{"formula": "triclinic InSeCl7", "sg": "No. 1", "case": "at 1 GPa", "xc": "r2SCAN0", "calculated minimum vertical band gap [eV]": 5.181}
{"formula": "orthorhombic elemental tin", "sg": "No. 63", "case": "+3% biaxial strain parallel to (001)", "xc": "HSE06", "remark": "doubtful: the k-points may have missed a band edge, or a crossing of bands", "calculated minimum vertical band gap [eV]": 0.397, "lab value": "unstrained Sn (α, Fd-3m): band gap = 0.0 eV (0 K)"}
{"formula": "rhombohedral PbSrPBr", "sg": "No. 160", "xc": "rev-vdW-DF2", "calculated minimum vertical band gap [eV]": 1.440}
{"formula": "rhombohedral HgMoF6", "sg": "No. 148", "xc": "HSE06", "calculated minimum vertical band gap [eV]": 0.991}
{"formula": "monoclinic SrCa5Te6", "sg": "No. 12", "xc": "HSE06", "calculated minimum vertical band gap [eV]": 3.077, "harmonic mean of the directional hole effective masses [m0]": 0.335}
{"formula": "γ-trigermanium tetranitride", "sg": "No. 227", "case": "-2.4% biaxial strain parallel to (110)", "xc": "HSE06", "calculated minimum vertical band gap [eV]": 3.387, "median photon energy hν for optical transitions [eV]": 10.20, "direction-averaged in-plane stress σip (positive for tension) [GPa]": -15.99}
{"formula": "monoclinic LaY2Sc3O9", "sg": "No. 8", "case": "cell parameters taken from LaY2Lu3O9", "xc": "PBE0", "calculated minimum vertical band gap [eV]": 5.581}
{"formula": "La2Sn2O5Se2", "sg": "I4/mmm", "xc": "B3PW91", "calculated minimum vertical band gap [eV]": 1.065, "median photon energy hν for optical transitions [eV]": 6.806}
{"formula": "trigonal InAlAs2", "sg": "No. 156", "case": "-3% biaxial (11-20) strain at constant perpendicular cell length", "xc": "evGW0@r2SCAN", "calculated minimum vertical band gap [eV]": 1.915}
{"formula": "monoclinic C10H8As3O6Nb", "sg": "No. 5", "xc": "HISS", "calculated minimum vertical band gap [eV]": 2.777, "harmonic mean of the directional hole effective masses [m0]": 2.541}
{"formula": "monoclinic C7H4Cl2O", "sg": "No. 4", "case": "-1.5% biaxial strain parallel to (001)", "xc": "rVV10", "calculated minimum vertical band gap [eV]": 2.471}
{"formula": "tetragonal CaTiO3", "sg": "I4/mcm", "case": "+1.6% uniaxial strain along [100]", "xc": "HSE06", "calculated minimum vertical band gap [eV]": 3.789, "harmonic mean of the directional hole effective masses [m0]": 1.717, "energy relative to the unstrained structure [meV/atom]": 2.083, "uniaxial stress (+ tensile, − compressive) [GPa]": 4.099, "lab value": "unstrained CaTiO3 (orthorhombic perovskite, Pnma): smallest direct gap = 3.5 eV (Gamma-Gamma, approximate)"}
{"formula": "orthorhombic CH4N2Te", "sg": "No. 18", "case": "at 0.5 GPa", "xc": "M06-SX", "calculated minimum vertical band gap [eV]": 3.169, "harmonic mean of the directional hole effective masses [m0]": 0.763}
{"formula": "2H-YCuO2", "sg": "P63/mmc", "case": "+2.4% biaxial strain in the (10-10) plane, other dimensions held", "xc": "MVS", "calculated minimum vertical band gap [eV]": 2.825}
{"formula": "cubic lithium orthoarsenate", "sg": "No. 218", "xc": "PBE0-1/3", "calculated minimum vertical band gap [eV]": 7.639, "median photon energy hν for optical transitions [eV]": 14.03}
{"formula": "monoclinic C8H4Cl2O2", "sg": "No. 15", "xc": "OFR2", "calculated minimum vertical band gap [eV]": 3.964}